Calculated properties

orthorhombic Ag3AuSn4 (Cmce); GGA-PBEsol; volume per atom: 22 Å³ per atom
tetragonal YScCu2 (P4/mmm); GGA-PBEsol; volume per atom: 18 Å³ per atom
monoclinic ordered Cu2MgSi0.5Ge0.5Se1.5S2.5 (Cm); GGA-PBEsol; volume per atom: 20 Å³ per atom
TaW3 (Immm); EAM (force field); volume per atom: 16 Å³ per atom
rhombohedral Mo2GaC (R3m); r²SCAN; volume per atom: 13 Å³ per atom
orthorhombic Mg3TiCo3Rh (I212121); r²SCAN; volume per atom: 13 Å³ per atom
triclinic ordered Sr0.5Ca0.5AsP2 (P1); r²SCAN; volume per atom: 23 Å³ per atom
hexagonal MgSc4C2S (P-6m2); r²SCAN; volume per atom: 18 Å³ per atom